Calculated properties

A substitutional Bi impurity at the Sn site in Si2GeSn in P3m1 (on 1 of 9 sublattice sites) was studied in SevenNet-l3i5 (machine-learned potential), where its substitution energy E_sub equals 0.67 eV.
A substitutional P impurity at the O site (next to 1 Al, 1 Cd and 2 In) in CdInAlO4 in Imma (on 1 of 16 sublattice sites) was studied in r2SCAN, where its substitution energy E_sub equals 6.64 eV.
Pb substituting for Al in SrAl2Si2 in P-3m1 (1 in 12) was studied in PBEsol, where its substitution energy E_sub equals 1.22 eV.
Within PET-OMat-S (machine-learned potential), a substitutional Ge impurity at the Sb site in CuPt-ordered In2AsSb in R3m (on 1 of 7 sublattice sites) is found to have a substitution energy E_sub of 0.66 eV.
A substitutional Cd impurity at the In site in chalcopyrite CuInSe2 (on 1 of 8 sublattice sites) was studied in r2SCAN, where its substitution energy E_sub equals 0.31 eV.
A substitutional Te impurity at the S site (next to 3 Ta) in TaMoS4 in P-6m2 (on 1 of 16 sublattice sites) was studied in SevenNet-0 (machine-learned potential) (remark: doubtful: it includes the strain energy of another functional's geometry), where its substitution energy E_sub equals 0.79 eV.
Within LDA, a substitutional Ga impurity at the Ge site in Pt2GeSi in Pmc21 (on 1 of 8 sublattice sites) is found to have a substitution energy E_sub of -0.72 eV.
Within PBE, a substitutional Fe impurity at the Pt site (next to 6 Te) in PtSeTe in P-3m1 (on 1 of 8 sublattice sites) is found to have a substitution energy E_sub of 0.80 eV.
Within PBEsol, a substitutional Pb impurity at the Sn site in Au5Sn in R32 (on 1 of 4 sublattice sites) is found to have a substitution energy E_sub of 0.58 eV.
Within LAK, a substitutional Ru dopant in face-centered cubic Tc (on 1 of 27 sublattice sites) (remark: doubtful: it includes the strain energy of another functional's geometry) is found to have a substitution energy E_sub of 0.06 eV.
A substitutional Zn impurity at the Al site (site 2 of 2) in In3Al2PAs4 in Cm (on 1 of 6 sublattice sites) was studied in PET-OMat-S (machine-learned potential), where its substitution energy E_sub equals 0.79 eV.
Within MACE-MPA-0 (machine-learned potential), W substituting for Ta in TaN in P-6m2 (under -2.4% of biaxial strain in the (0001) plane, 1 in 18) is found to have a substitution energy E_sub of 1.27 eV.
Within r2SCAN, a substitutional Sb impurity at the S site in Cs2Na2TeS in P4mm (on 1 of 4 sublattice sites) (remark: doubtful: it includes the strain energy of another functional's geometry) is found to have a substitution energy E_sub of 2.60 eV.
N substituting for Si (next to 3 Ge and 1 Si) in Si5Ge3 in P-43m (1 in 20) was studied in PBE (remark: doubtful), where its substitution energy E_sub equals 1.80 eV.
A substitutional Bi impurity at the Sn site (site 2 of 3) in Sn3Si7 in R3m (on 1 of 12 sublattice sites) was studied in LDA (remark: doubtful: it includes the strain energy of another functional's geometry), where its substitution energy E_sub equals 1.01 eV.
Within PBEsol, a substitutional B impurity at the Si site in GeSiO4 in Cmmm (on 1 of 4 sublattice sites) (remark: doubtful: it includes the strain energy of another functional's geometry) is found to have a substitution energy E_sub of 5.13 eV.
A substitutional Cr impurity at the Mo site in WMoS3Se in P3m1 (on 1 of 4 sublattice sites) was studied in r2SCAN+rVV10 (remark: doubtful), where its substitution energy E_sub equals 1.23 eV.
Within PBEsol, a substitutional vanadium impurity at the Ti site in TiSnO4 in Cmmm (on 1 of 4 sublattice sites) is found to have a substitution energy E_sub of 2.41 eV.
Within PBE, Al substituting for Si in Zr2SnSiO8 in I-4m2 (1 in 4) is found to have a substitution energy E_sub of 2.26 eV.
A substitutional Sn impurity at the Si site in TiGeSi in F222 (on 1 of 12 sublattice sites) was studied in r2SCAN, where its substitution energy E_sub equals 0.91 eV.
A substitutional W impurity at the Sc site in SrScB4C4 in P4/m (on 1 of 4 sublattice sites) was studied in PBE (remark: doubtful: it includes the strain energy of another functional's geometry), where its substitution energy E_sub equals 4.82 eV.
Within LDA, a substitutional Al impurity at the Ge site (next to 6 Co and 3 Ti) in Ti3Co3Ge2Si in P3 (on 1 of 6 sublattice sites) (remark: doubtful: it includes the strain energy of another functional's geometry) is found to have a substitution energy E_sub of 0.52 eV.
Within LDA, a substitutional Sr impurity at the K site in KLaTi2O6 in P4/mmm (on 1 of 4 sublattice sites) is found to have a substitution energy E_sub of -2.14 eV.
A substitutional Se impurity at the Sb site (site 4 of 6) in InGaAlSb3 in Pmm2 (on 1 of 12 sublattice sites) was studied in LDA (remark: doubtful: it includes the strain energy of another functional's geometry), where its substitution energy E_sub equals -0.18 eV.